Calculated properties

Y6BiP3Se2 (C2/m) was studied in DFT (r2SCAN), where its mean Bader basin volume (Y) equals 15.8 Å³, its mean Bader basin volume (Bi) equals 39.9 Å³, its mean Bader basin volume (P) equals 31.6 Å³ and its mean Bader basin volume (Se) equals 33.1 Å³.
Within DFT (r2SCAN), hexagonal Zr5AgPb3 (P63/mcm, no. 193) is found to have a formation energy of -0.34 eV/atom.
Within DFT (r2SCAN), monoclinic Li3TlRh2O6 (C2/m, no. 12) is found to have a volume of 10.3 Å³/atom.
monoclinic CuCr2O5 (C2/c, no. 15) was studied in r²SCAN+U, where its calculated band gap equals 0.17 eV.